First-principles data

formula; system; functional; remark; transition level above valence band of 4H-SiC (-1/-2) [eV]; transition level above valence band of 4H-SiC (-2/-3) [eV]
a C vacancy with N in place of Si beside it near the interface of SiO2 on the polar faces of 4H-SiC; 3.8 Å into the 4H-SiC from interface 1, the Si face, (0001), of 4H-SiC against SiO2; HISS; "one site in one model; the defect moves or rebonds away from this site; includes a wider rearrangement of the stack; the same calculation in HSE06 missed its lab check"; 2.48; 3.16